First-principles data

formula, space group, functional, optical absorption per unit volume of a small spherical particle in water between 400 and 700 nm [μm²/μm³], optical absorption per unit volume of a small spherical particle in water between 700 and 1350 nm [μm²/μm³]
Sn4Cu4Ca3, #12, r2SCAN, 22, 8.5
Co3PtN, Pm-3m, r2SCAN, 15, 4.1
SnV6Sb, #200, r2SCAN, 11, 3.3
GaZnIr2Sr2, #72, r2SCAN, 15, 5.3
ordered ZnGa0.5Al1.5, #194, r2SCAN, 2.7, 0.78
Cu4IrLa, #65, r2SCAN, 15, 4.0
GaLa3Ge, #59, r2SCAN, 19, 6.0
GaNbMn2, #123, r2SCAN, 9.7, 3.3
Zn2PtCa2, #12, r2SCAN, 26, 6.4
AlInCu, #129, r2SCAN, 8.7, 5.2
Sn4PtPd3Ca2, #115, r2SCAN, 35, 4.0
GaRu3Y4, #123, r2SCAN, 18, 6.4
Ru3CoLa4Si4, #115, r2SCAN, 14, 6.3
In6Ba, #125, r2SCAN, 11, 3.8
CuPt6Mg5, #71, r2SCAN, 19, 5.5
Sn2PtCa2, #12, r2SCAN, 17, 7.5